- P1 Sb1 (R3m): Meep, on r2SCAN+D4 wire-grid extinction ratio at 248 nm 22.3 dB, wire-grid transmittance at 248 nm 48 %
- Ni1 Sb1 Zn1 (F-43m), gap: HSE06, wavelength: 248, period: 100, width: 30, height: 150: Meep, on PBEsol wire-grid extinction ratio at 248 nm 28.2 dB, wire-grid transmittance at 248 nm 48 %
- B1 Ga7 N8 (Cm): Meep, on r2SCAN with the gap of HSE06 wire-grid extinction ratio at 248 nm 6.1 dB, wire-grid transmittance at 248 nm 81 %
- V6MnGa (P4/mmm): Meep, on r2SCAN wire-grid extinction ratio at 248 nm 27.1 dB, wire-grid transmittance at 248 nm 55 %
- Ir1 O6 Sr2 Zn1 (I4/m): Meep, on r2SCAN with the gap of HSE06 wire-grid extinction ratio at 248 nm 5.9 dB, wire-grid transmittance at 248 nm 67 %
- O4 Rh1 Sr2 (I4/mmm): Meep, on r2SCAN wire-grid extinction ratio at 248 nm 20.4 dB, wire-grid transmittance at 248 nm 53 %
- C4 Co1 Sc3 (Immm): Meep, on r2SCAN+rVV10 wire-grid extinction ratio at 248 nm 31.6 dB, wire-grid transmittance at 248 nm 44 %
- Cu1 Ga4 Pt1 (P4/mmm): Meep, on r2SCAN wire-grid extinction ratio at 248 nm 17.6 dB, wire-grid transmittance at 248 nm 43 %